Calculations on MoOCl₃(a) → MoOCl₂(a) + Cl(a) on the Mo(110) surface with a preadsorbed oxygen density of 10.7 atoms/nm² (simulation cell of 1.12 nm² in the surface plane) with harmonic transition-state theory on rev-vdW-DF2 (remark: this method missed its lab check on clean surfaces' barriers; the layer rearranges into a higher form than its reference, and a lower one may exist; an adsorbed state may be short-lived; it may split as it lands; a ligand has nearly left the adsorbed molecule; the layer has a lower arrangement that the search missed; may be too fast, as any rise to the separated fragments isn't counted) yield a log10 of the forward rate constant in s⁻¹ at 200 °C of 8.7, a log10 of the forward rate constant in s⁻¹ at 300 °C of 9.4 and a log10 of the forward rate constant in s⁻¹ at 400 °C of 9.9.
With HSE06 hybrid DFT, we obtain for Ti_{In}–Mg_{In} in bixbyite In₂O₃ [Ia3̄] (charge +1, spin 1/2, on the In site with 6 O at a mean 2.18 Å and the In site with 6 O at a mean 2.19 Å, about C1 symmetry, nucleus: In with 6 O at 2.12 to 2.36 Å, 2.36 Å from the atom with the most spin) (remark: a lower, rearranged state exists) a quadrupolar coupling constant C_Q of ¹¹⁵In of 248 MHz, an EFG asymmetry parameter η of 0.41, an atomic spin population (Voronoi partitioning) of -0.004 electrons, a s-orbital spin population in the atom's PAW sphere of -0.001 electrons and a PAW-sphere p spin population of the atom of -0.003 electrons.